crystal; case; functional; remark; log10 θeq of the intact molecule at 250 °C, neglecting reactions
a-HfO2 with a surface OH coverage of 6.7 per nm²; "methoxo(methyl)bis(methylcyclopentadienyl)hafnium adsorbed on a full inhibitor layer of ethanol (bound by EtOH + OH* → C2H5O* + H2O; 5.9 per nm²), 1.19 nm² cell, gas at 10 Pa"; transition-state theory on optB88-vdW//r2SCAN+rVV10; "not checked against measurements; one patch of a glass that a learned potential made; with estimated vibrations"; -4.8
amorphous SiO2 with 4.1 OH per nm², carrying the product of O-H* + Mo(MeCp)(CO)2(NO) → O-Mo(CO)2(NO)* + MeCpH; H2 adsorbed, 1.45 nm² cell, gas at 10 Pa; transition-state theory on optB88-vdW//r2SCAN+rVV10; "not checked against measurements; one patch of a glass that a learned potential made; the slab has a lower form"; -8.2